Crystal & Symmetry & System & Theory & Nearest-neighbor Er-P distance (charge state 0) [Å] & Displacement of Er from the lattice site in charge state 0 [Å] \\
\hline
InAl3P4 & P-43m & Er on Al's site, an ordered alloy & DD-RSH-CAM & 2.67 & 0.03 \\